Calculations on an O atom (bonded to 3 Ga; 2.76 Å from the defect) at an O vacancy holding one H (charge -1; as H on metal; the missing O was bonded to 3 Ga; nearest metals Ga at 1.5 Å, Ga at 1.7 Å, Ga at 2.1 Å, Zn at 3.6 Å and Ga at 3.6 Å) in a-GaZnO (Ga:Zn = 2:1) with r2SCAN (remark: not checked against measurements; a learned potential made the glass; metals trap two of the electrons; without the cell's charged background, about 0.2 eV higher per unit of positive charge; with the core hole its sign may differ) yield an initial-state O 1s core-level shift (CLS) from the mean O binding energy in the defect-free film of -0.23 eV and an initial-state contribution to the O 1s binding energy shift, referenced to the same atom with no defect present of -0.21 eV.